Calculations on CoHO$_{2}$ in Pmn2$_{1}$, orthorhombic with r2SCAN+rVV10 yield a bulk modulus of 239 GPa. Calculations on Co$_{4}$Mn$_{3}$Ta in I4/mmm, tetragonal with revTPSS yield a density of 10.59 g/cm³ and a states at Fermi level of 0.74 per eV per atom. Calculations on Co$_{4}$FeY in F-43m, cubic with revTPSS yield a largest atomic moment of 3.03 μB, a magnetisation of 1.28 T, a size of the spin polarisation at Fermi level of 75 % and a lead of parallel spins over the best other order of 89 meV per magnetic atom. With r2SCAN+U, we obtain for kieserite-type FeSO$_{4}$·H$_{2}$O a theoretical band gap of 3.67 eV. With DFT-r2SCAN, we obtain for BaCoN in Pnma a volume of 20.7 Å³ per atom. With DFT-r2SCAN, we obtain for Co$_{2}$MnW in P2$_{1}$/m, monoclinic a density of 11.85 g/cm³, an energy above competing phases of 252 meV/atom, a cohesive energy of 5.02 eV/atom and a states at Fermi level of 0.60 per eV per atom. With DFT-r2SCAN, we obtain for In$_{2}$N$_{5}$Sc$_{3}$ in P4/nmm, tetragonal a formation energy of -1.27 eV per atom. Calculations on Co2Mn2Si3PN8 in P-4 with DFT-r2SCAN yield a shear modulus of 100 GPa and a Young's modulus of 258 GPa. Calculations on SrMg2O3 in Immm with DFT-r2SCAN yield a theoretical least direct gap of 4.09 eV. With DFT-r2SCAN, we obtain for PbSi$_{3}$Tl$_{5}$ in Cmce, orthorhombic a formation energy of 0.04 eV per atom. Calculations on FeGe in Cmcm, orthorhombic with DFT-r2SCAN yield a formation energy of 0.12 eV per atom. With DFT-r2SCAN, we obtain for Cr$_{3}$Ga$_{5}$Sr in P3m1, trigonal a volume of 18.4 Å³ per atom. Calculations on the Mn$_{5}$O$_{12}$Si(10-1) surface in C2/m, monoclinic with r2SCAN+U yield a surface energy of 1.10 J/m². Calculations on MgO$_{5}$SiSn in Pnma, orthorhombic with r2SCAN+rVV10 yield a theoretical least direct gap of 3.07 eV. Calculations on Al$_{8}$CoFe$_{4}$NiPd$_{2}$ in I4/mmm, tetragonal (double counting: fixed, bands: pbesol, kelvin: 600) with PBEsol+DMFT at 600 K with a fixed double counting, paramagnetic yield a paramagnet's gap by DMFT of 0.0 eV, a mass enhancement by DMFT of 2.10, an electronic heat capacity coefficient γ by DMFT, per formula unit of 44.4 mJ/(mol K²), a paramagnet's largest lasting local moment along one axis by DMFT of 0.97 μB and a largest instantaneous local moment along one axis by DMFT of 1.88 μB. Calculations on Ge2SiP4 in I-4 with r2SCAN+rVV10 yield a density of 3.56 g/cm³, an energy above competing phases of 50 meV/atom and a cohesive energy of 3.91 eV/atom. Calculations on Ag$_{2}$NbS$_{4}$Ti in P2$_{1}$/c, monoclinic with r2SCAN+rVV10 yield a density of 5.34 g/cm³, an energy above competing phases of 17 meV/atom, a cohesive energy of 4.82 eV/atom and a states at Fermi level of 0.16 per eV per atom. Calculations on SrScAlTiO6 in P21/c with DFT-r2SCAN yield a net magnetic moment of 0.00 μB per atom. Calculations on AsO$_{4}$Sc in I4$_{1}$md, tetragonal with DD-r2SCANH with spin-orbit coupling yield a theoretical band gap of 3.36 eV. With DFT-HSE06, we obtain for FeInO$_{3}$ in Pna2$_{1}$, orthorhombic a theoretical band gap of 3.40 eV. Calculations on the (110) surface of MgRu2O6 in P42/mnm with DFT-r2SCAN yield a work function of 6.61 eV. Calculations on Cs$_{4}$Fe$_{3}$MnO$_{8}$ in P-4, tetragonal with DFT-HSE06 yield a largest atomic moment of 3.73 μB, a magnetisation of 0.04 T and a lead of parallel spins over the best other order of -246 meV per magnetic atom. Calculations on FFeLiO$_{4}$S in C2/m, monoclinic with r2SCAN+U yield a formation energy of -2.00 eV per atom. Calculations on Cu3MgSi4O12 in P21/m with r2SCAN+U yield a volume of 11.7 Å³ per atom. With DFT-r2SCAN, we obtain for Fe$_{2}$IrMo$_{2}$Pt$_{2}$ in I4/mmm, tetragonal (remark: the magnetic order is undecided) a largest atomic moment of 3.20 μB, a magnetisation of 0.77 T, a size of the spin polarisation at Fermi level of 19 % and a lead of parallel spins over the best other order of 1 meV per magnetic atom. Calculations on the dolomite-type C$_{2}$MgO$_{6}$Sr(01-12) surface with DFT-r2SCAN yield a surface energy of 0.69 J/m². With DFT-r2SCAN, we obtain for Fe3IrO6 in Ia-3 a bulk modulus of 220 GPa. With r2SCAN+rVV10, we obtain for Bi2Ge2S5 in P21/m a volume of 22.8 Å³ per atom. Calculations on Mn3CP in Cmcm with r2SCAN+rVV10 yield a largest atomic moment of 2.53 μB, a magnetisation of 0.00 T, a size of the spin polarisation at Fermi level of 0.00 % and a lead of parallel spins over the best other order of -12.9 meV per magnetic atom. With DFT-r2SCAN, we obtain for BaO$_{2}$Zn in P3$_{1}$21, trigonal a formation energy of -2.26 eV per atom. With r2SCAN+rVV10, we obtain for CoRu2S6 in Pbca (remark: the magnetic order is undecided) a largest atomic moment of 1.13 μB, a magnetisation of 0.09 T, a size of the spin polarisation at Fermi level of 98 % and a lead of parallel spins over the best other order of 10 meV per magnetic atom. With r2SCAN+U, we obtain for CoMnFe2V2O10 in Pmc21 a density of 3.91 g/cm³.